Within r²SCAN, Sn on C's site next to a vacancy of C in C (Fd-3m) (charge -2) (remark: such values missed their lab check) is found to have a C 1s ΔBE (initial state, defective minus perfect crystal, 6-atom average at 2.1 Å from the defect center) of -3.61 eV and a C 1s ΔBE (initial state, defective minus perfect crystal, 10-atom average at 2.7 Å from the defect center) of -1.63 eV.
Within r²SCAN, B at the Si position (B$_\text{Si}$) in 4H-silicon carbide (4H polytype, -1 charge state, Si site with 4 C neighbors at 1.89–1.90 Å) (remark: such values missed their lab check) is found to have a C 1s ΔBE (initial state, defective minus perfect crystal, 4-atom average at 1.8 Å from the defect center) of -0.58 eV.